DFT results

r2SCAN+D3(BJ)-ATM predicts that Ta5W2VC8 in Cm has a N(E) within ~0.4 eV of E_F of 0.336 states/eV per atom.
HSE06 gives a Zn-on-Al substitution (12-fold site) in Pd5Al6 in C2/m (site fraction 1/30) a N(E) within ~0.4 eV of E_F of 0.265 states/eV per atom.
optB86b-vdW+U predicts that Ti6C3SO in C2 has a N(E) within ~0.4 eV of E_F of 0.435 states/eV per atom.
r2SCAN gives Pt3Se4 in R-3m a N(E) within ~0.4 eV of E_F of 0.318 states/eV per atom.
r2SCAN gives a Na-on-Fe substitution in iron disilicide in P4/mmm (5.56% Na doping) a N(E) within ~0.4 eV of E_F of 0.389 states/eV per atom.
r2SCAN predicts that Zn substituting for Al (12-fold site) in Y2PdCuAl4 in Amm2 (1 in 16) has a N(E) within ~0.4 eV of E_F of 0.334 states/eV per atom.
PBEsol predicts that a Co-on-Au substitution in L12 AuCu3 (site fraction 1/8) has a N(E) within ~0.4 eV of E_F of 0.350 states/eV per atom, a spin polarisation near the Fermi level of -18.10 % and a largest local magnetic moment (spin contribution) of 1.146 μ_B.
LDA predicts that Be2Hf in P6/mmm has a N(E) within ~0.4 eV of E_F of 0.578 states/eV per atom.
r2SCAN predicts that Hf2RuAl3 in P63/mmc has a N(E) within ~0.4 eV of E_F of 0.674 states/eV per atom.
optPBE-vdW gives a Fe-on-Ni substitution in Sr2NiCuSb2 in P-6m2 (site fraction 1/4) (remark: doubtful) a N(E) within ~0.4 eV of E_F of 0.443 states/eV per atom.
rSCAN gives MgAu5Al in P4/mmm a N(E) within ~0.4 eV of E_F of 0.270 states/eV per atom.
HSE06 predicts that a neutral La-on-Ni antisite (site 1 of 5) in LaScNi10 in Pmmm (24-atom host supercell) has a N(E) within ~0.4 eV of E_F of 0.326 states/eV per atom, a spin polarisation near the Fermi level of -4.64 %, a cell spin magnetic moment of 5.914 μ_B and a largest local magnetic moment (spin contribution) of 0.765 μ_B.